Computed values

We ran r2SCAN+rVV10 on hexagonal ordered Na$_{0.5}$Li$_{0.5}$Br$_{0.5}$Cl$_{0.5}$ [P6$_3$mc] and found that its distance to the next valence band is 0.00 eV.
When trigonal RaPdPoO$_6$ [P312] is calculated with r²SCAN, the distance to the next valence band is 0.08 eV.
When HgHfF6 [R-3] is calculated with r²SCAN, the distance to the next valence band is 0.00 eV.
We ran r2SCAN+rVV10 on orthorhombic FeZr$_6$Br$_{14}$ [Cmce] and found that its distance to the next valence band is 0.00 eV.
When orthorhombic Ca$_2$BN$_2$H [Pnma] is calculated with r²SCAN, the distance to the next valence band is 0.06 eV.
When orthorhombic LiGaSnO$_4$ [Imma] is calculated with r²SCAN, the distance to the next valence band is 0.07 eV.
We ran r2SCAN+rVV10 on monoclinic MgAl$_2$Te$_2$Se$_2$ [C2] and found that its distance to the next valence band is 0.23 eV.
When matlockite-type CaHBr is calculated with r2SCAN+rVV10, the distance to the next valence band is 0.07 eV.
When KNa3WO5 [C2/m] is calculated with r²SCAN, the distance to the next valence band is 0.00 eV.
When tetragonal Be(OH)$_2$ [P4$_1$2$_1$2] is calculated with r²SCAN, the distance to the next valence band is 0.00 eV.
We ran r2SCAN+rVV10 on CsSmZnTe3 [Cmcm] and found that its distance to the next valence band is 0.10 eV.
We ran r2SCAN+rVV10 on Ba4SiSb4 [P42/nmc] and found that its distance to the next valence band is 0.00 eV.
When Li2(SH)(SeH) [Pmc21] is calculated with r²SCAN, the distance to the next valence band is 0.16 eV.
We ran r2SCAN+rVV10 on monoclinic CsTlBeBr$_4$ [P2$_1$/m] and found that its distance to the next valence band is 0.07 eV.
We ran r²SCAN on monoclinic CuAuSeS$_3$ [P2$_1$/m] and found that its distance to the next valence band is 0.23 eV.
We ran r²SCAN on TbMoO4F [P2_1/c] and found that its distance to the next valence band is 0.02 eV.
We ran r²SCAN on orthorhombic ordered Mg$_{0.5}$Cd$_{0.5}$S [Pna2$_1$] and found that its distance to the next valence band is 0.00 eV.
When K3TbGe3O8(OH)2 [Pnma] is calculated with r²SCAN, the distance to the next valence band is 0.00 eV.
We ran r2SCAN+rVV10 on tetragonal KMgAs [P4/nmm] and found that its distance to the next valence band is 0.00 eV.
When orthorhombic CsMgAlH$_6$ [Imma] is calculated with r²SCAN, the distance to the next valence band is 0.00 eV.
We ran r²SCAN on hexagonal CaTa$_4$O$_{11}$ [P6$_3$22] and found that its distance to the next valence band is 0.00 eV.
We ran r2SCAN+rVV10 on orthorhombic Zr$_6$CI$_{14}$ [Cmce] and found that its distance to the next valence band is 0.04 eV.
When monoclinic Rb$_3$PmTb$_2$Se$_6$ [C2/m] is calculated with r2SCAN+rVV10, the distance to the next valence band is 0.00 eV.
When KRaYB6O12 [R3] is calculated with r²SCAN, the distance to the next valence band is 0.12 eV.
When C7H11N3O4 [P21] is calculated with r2SCAN+rVV10, the distance to the next valence band is 0.00 eV.
We ran r2SCAN+rVV10 on monoclinic C$_{12}$H$_{14}$N$_2$O$_4$S [Pc] and found that its distance to the next valence band is 0.00 eV.
When pyrite-type PtAs$_2$ is calculated with r²SCAN, the distance to the next valence band is 0.53 eV.
We ran r²SCAN on Sr2As2S5 [Pca21] and found that its distance to the next valence band is 0.00 eV.
We ran r2SCAN+rVV10 on K2LiBaBr5 [Cmc21] and found that its distance to the next valence band is 0.00 eV.
When rhombohedral Na$_2$AgAcCl$_6$ [R3] is calculated with r2SCAN+rVV10, the distance to the next valence band is 0.00 eV.
When tetragonal ordered Sn$_{0.8}$Ge$_{0.2}$S [I4] is calculated with r²SCAN, the distance to the next valence band is 0.47 eV.
When monoclinic GaTiF$_5$ [C2/c] is calculated with r2SCAN+U, the distance to the next valence band is 0.72 eV.